Calculated properties

We ran PBE on orthorhombic GdTiVB6 in Pmma and found that its volume is 9.6 Å³/atom.
When rhombohedral Rh3TlPbS2 in R-3m is calculated with r²SCAN, the volume is 19.0 Å³/atom.